Simulation summary

| Formula | Space group | Case | Theory | Remark | Result |
|---|---|---|---|---|---|
| gas-phase dissociative ionization e⁻ + In(O)Me → InO + CH3⁺ + 2 e⁻ | - | - | ωB97M-V//ωB97X-D3(BJ) | not checked against measurements | 0 K thermochemical limit for the reaction 11.88 eV |
| zinc-blende GaP | F-43m | Sb on Ga's site | DD-RSH-CAM | - | nearest-neighbour Sb–P distance, charge state +2 2.47 Å; off-center distance of the Sb dopant, charge state +2 0.03 Å; nearest-neighbour Sb–P distance, charge state +1 2.51 Å; off-center distance of the Sb dopant, charge state +1 0.13 Å; nearest-neighbour Sb–P distance, charge state 0 2.54 Å; off-center distance of the Sb dopant, charge state 0 0.63 Å |
| oxygen vacancy (V_O) close to the interface between amorphous Al2O3 and amorphous SiO2 | - | d = 2.1 Å into a-Al2O3 from interface 1, 3 Al nearest neighbors, E_F − E_V(a-Al2O3) = 0, O2-molecule chemical potential | HSE06 | one site in one model; an unsure charge correction; a lower structure may be missing; not checked against measurements | E_f (q = +2) -1.36 eV |
| a-InGaZnO (In:Ga:Zn = 5:1:6) | - | In atom (neighbours O at 2.11, 2.12, 2.13, 2.16, 2.33 and 2.39 Å; nearest metal Zn at 3.03 Å; 4.4 Å from the defect) at an O vacancy (charge +1; the missing O was bonded to 2 In, 1 Ga and 1 Zn; nearest metals Ga at 1.8 Å, In at 2.0 Å, Zn at 2.4 Å, In at 2.7 Å and In at 3.6 Å) | r2SCAN | a learned potential made the glass; this form is never the stable one in HSE06 | local s spin magnetization inside the PAW sphere 0.004 electrons; p-electron spin moment of the atom within its PAW sphere 0.004 electrons; spin-up minus spin-down d occupation in the atom's PAW sphere 0.001 electrons |
| bare alpha-Al2O3(0001) | - | reaction Al* + Hacac(g) → Al(acac)* + H* (on O) at a top Al atom (originally bonded to 3 O), 1.37 nm^2 surface supercell | rev-vdW-DF2//r2SCAN+rVV10 | not checked against measurements | reaction energy of the ligand uptake step -2.83 eV |
| a-Si3N4 with an areal density of 4.3 per nm² for NH2 and 4.3 per nm² for NH | - | reaction N-H* + CoCp2 → N-Co(C5H5)* + CpH (CoCp2 = bis(cyclopentadienyl)cobalt), simulation cell cross-section 1.16 nm² | r2SCAN+rVV10 | its edge-sharing tetrahedra may be unusually reactive; its electronic state is in doubt; one patch of a glass that a learned potential made; the slab has a lower form | d(Co–N) of the new bond in the product 1.83 Å |
| the aqueous equilibrium [Ni(H2O)6]²⁺ + CO3²⁻ ⇌ [Ni(CO3)(H2O)4] + 2 H2O | - | ligand, in any protonation state: carbonate | r2SCAN-D4/SMD//B3LYP-D4 with 12 explicit outer waters | the same calculation in ωB97M-V/SMD missed its lab check; the method's mean absolute error on like measurements is 1.9 log units | common logarithm of the equilibrium binding constant at 25 °C 9.7 |
| organosilicate glass (SiCOH) with CH2 as a quarter of its bridges (modelled as Si32C16O48H32) | - | reaction Si-O + H2O → Si-OH + H-O of one molecule with one Si-O bond, at one 1.63 Å bond picked as typical, with the attacked Si bonded to 2 O and 2 C, and the leaving O to 2 Si at an angle of 145° to the bond, before the molecule comes | r2SCAN+rVV10 | the glass is a bond-switching model | attacked-Si Bader charge 3.04 e; leaving O Bader charge -1.64 e |
| amorphous In-Ga-Zn oxide (In:Ga:Zn = 4:1:1) | - | O atom (bonded to 2 In, 1 Ga and 1 Zn; to 2 In and 1 Ga without the defect; 3.44 Å from the defect) at an O vacancy holding two H (charge +2; as one H on metal and a hydroxyl; the missing O was bonded to 2 In, 1 Ga and 1 Zn; nearest metals In at 1.6 Å, Ga at 2.4 Å, In at 2.5 Å, Zn at 2.8 Å and In at 3.7 Å) | r2SCAN | such values missed their lab check; a learned potential made the glass | ¹⁷O quadrupole coupling C_Q (eQV_zz/h) 2.41 MHz; EFG tensor asymmetry 0.72 |
| monoclinic ZrO2 | P21/c | C on O's site next to interstitial H, charge +3, at a 3-fold site of O, C1 symmetry, atom: the defect's H, with 1 C and 1 Zr as neighbours | r2SCAN | - | ∠C–H–Zr 98 deg |
| (-111)-oriented monoclinic HfO2 after surface hydroxylation (2.3 × 10¹⁴ terminal and 2.3 × 10¹⁴ bridging OH groups/cm²) | - | N atom (in C4H12NSi; bonded to 2 C and Si, and to Hf of the surface) of the adsorbed product of the step O-H* + SiMe2(NMe2)2 → O-SiMe2(NMe2)* + HNMe2, adsorbed at an areal density of 0.76/nm² | r2SCAN ΔSCF on r2SCAN+rVV10 geometries | its lab check passed, but had no case like this; the product may have lower forms | N 1s binding energy (referenced to the vacuum level of the adsorbate-free surface, calibrated to one measured line) 403.99 eV |
| an O vacancy with 2 N in place of 2 O beside it near the interface of amorphous Al2O3 on amorphous In3GaZn2O8 | - | 0.4 Å into the amorphous In3GaZn2O8 from interface 1 | HISS | one site in one model; the glass itself may hold the carrier; includes a wider rearrangement of the stack; the same calculation in HSE06 missed its lab check | E_t − E_v (+1/0), a-In3GaZn2O8 2.73 eV |
| adsorbate-free Ru(0001) | - | reaction MoO2Cl2 → MoOCl2* + O* (dissociative adsorption), periodic surface cell, 1.01 nm² | rev-vdW-DF2//r2SCAN+rVV10 | r2SCAN+rVV10 missed its lab check on barriers; a higher saddle may lie on the way; other bonds change too; the saddle covers only a later part of the step; the saddle may be that of another motion | backward reaction barrier 0.60 eV |
| acac transfer from adsorbed Al(acac)(CH3) to the Al/Ir-terminated IrAl(110) surface to leave adsorbed Al(CH3) | - | acac: acetylacetonate | r2SCAN+rVV10//rev-vdW-DF2 | this method puts whole depositions too far uphill | energy of reaction with all species adsorbed separately 0.84 eV |
| amorphous InGaZnO4 with 6.9 OH per nm² | - | reaction O-Ta(NtBu)(NEt2)2* + H2O → O-Ta(NtBu)(NEt2)(OH)* + HNEt2 (co-reactant's ligand exchange; following O-H* + Ta(NtBu)(NEt2)3 → O-Ta(NtBu)(NEt2)2* + HNEt2; the grafted Ta is bonded to two O of the surface), 1.16 nm² cell | RPBE//r2SCAN+rVV10 | not checked against measurements; one patch of a glass that a learned potential made; the reference surface relaxed to a lower form | E_ads of the unreacted molecule (negative = bound) -0.30 eV; energy of the separated products relative to the separated reactants -0.97 eV; best-site reaction energy including product desorption, from separated reactants to separated products (best of the sites found) -0.83 eV; reaction energy ΔE, separated reactants → adsorbed products (before desorption) -0.25 eV; desorption energy of the volatile product -0.72 eV |
| clean TiN(100) | - | MoCl5 adsorbed on a full inhibitor layer of 1-hexyne (bound by BuCCH → C6H9* + ½ H2; 5.6 per nm²), less one molecule per cell,, simulation cell cross-section 1.78 nm² | optB88-vdW//r2SCAN+rVV10 | not checked against measurements; the adsorbed precursor is ionized, so this holds only at about one per cell | E_ads of the molecule (negative = bound) -1.60 eV |
| ionizing collision of an electron with a free RuOBr molecule producing RuO + Br⁺ + 2e | - | - | ωB97M-V//ωB97X-D3(BJ) | not checked against measurements; a ground state's spin is unsure | 0 K thermochemical limit for the reaction 14.76 eV |
| a shorted capacitor of polar (Pca21) Hf0.5Zr0.5O2 (001) between Ti-ended TiN(111) electrodes | - | 8 cation planes thick, ordered alloy, rock-salt TiN strained to fit the film, abrupt single-domain model, polarization counted from cubic fluorite, with 1/2 F added for each outermost cation at its top interface, polarized away from the top interface | LDA on r2SCAN+rVV10 geometries | not checked against measurements; the reference film became distorted at an interface; includes any change in the interface's reconstruction | energy change from the stoichiometric interface (relative to F2 at 0 K, uncorrected) -4.83 eV per F added |
| gas-phase dissociation Si(allyl)(OMe)3⁺ (rearranged) → Si(allyl)(OMe)2 + OCH3⁺ (rearranged) | - | - | ωB97M-V//ωB97X-D3(BJ) | not checked against measurements | fragmentation energy at 0 K 3.93 eV |
| gas-phase reaction BiH2(NEtMe) → BiH2(NHMe) + C2H4 | - | - | ωB97M(2)//PBE0-D3(BJ) | not checked against measurements | reaction enthalpy at 298 K 82.8 kJ mol⁻¹ |
| hydrogen-covered silicon (001) 2×1 surface | - | reaction SiHCl(g) + H* → SiH2Cl* (insertion in a surface bond) at a surface Ge atom next to Si, periodic surface cell, 2.36 nm² | r2SCAN+rVV10 | - | TS distance between the Si and Ge atoms that become bonded 2.47 Å; TS distance between the Si and H atoms that become bonded 1.66 Å; transition-state interatomic distance of the Ge–H bond broken in the reaction 1.86 Å; lower bound on the magnitude of the imaginary frequency at the transition state 359 cm^-1 |
| interstitial metal impurity, Au, in hydrogenated amorphous Si with 10 at.% H | - | charge state q = 0, lowest-energy site per supercell, averaged over supercells | r2SCAN | a learned potential made the glass; charge or spin leaves the guest in some cells | total spin moment M_tot 1 μB |
| decomposition of surface-bound C2H4 to surface-bound CH2CH and hydrogen adatom on Cu(111) | - | - | RPBE//rev-vdW-DF2 | the reactant is unbound in this method, so this means little | activation energy (E_a) relative to the adsorbed reactant state 1.57 eV |
| rhodium monosilicide (RhSi) | Pnma, no. 62 | V_RhV_Si | r2SCAN + transition-state theory with r2SCAN vibrations | this method missed its lab check on diffusion in compounds; a lower path may exist | log10 of the defect diffusion coefficient along the a axis in cm²/s at 300 °C -14.8 |